Computed values

crystal; symmetry; case; theory; remark; E_surf [J/m²]
HfPtBi; I4mm; (110)-oriented surface, 12.1 Å slab; DFT (r2SCAN); doubtful: it includes the strain energy of another functional's geometry; 1.04
tetragonal HfO2; -; (101)-oriented surface, 11.7 Å slab; revPBE; doubtful: it includes the strain energy of another functional's geometry; 0.75
CaCo2As2; I4/mmm; (101)-oriented surface, 11.2 Å slab; SevenNet-l3i5 (machine-learned potential); -; 0.74
MnMoO4; P2/c; (001) surface, 4.7 Å film; DFT (PBE); "not the ground state; doubtful: it includes the strain energy of another functional's geometry"; 0.57
GeSi2N4; P21/m; (001)-oriented surface, 13.6 Å slab; DFT (PBE); -; 2.11
rock-salt TiN; Fm-3m; (001) surface, 8.4 Å film; PET-MAD-S 1.6 (machine-learned potential); -; 1.30
L10 PdPt; P4/mmm; (101)-oriented surface, 11.4 Å slab; DFT (PBE); -; 1.44
ordered W0.2Mo0.8; Fmmm; (010)-oriented surface, 6.6 Å slab; EAM (force field); -; 2.24